Calculated properties

Task: estimate the DFT-r2SCAN result for Ag3CaZn2 (P63/mmc).
Answer: interband ε2 (0.5 eV) 68, interband ε2 (0.75 eV) 34, interband ε2 (1 eV) 27, interband ε2 (1.25 eV) 21, interband ε2 (1.5 eV) 13 and interband ε2 (2 eV) 10

Task: estimate the DFT-r2SCAN result for TaNb2Pd (P4mm).
Answer: resistivity times mean free path along worst axis 9.91 ×10⁻¹⁶ Ω m²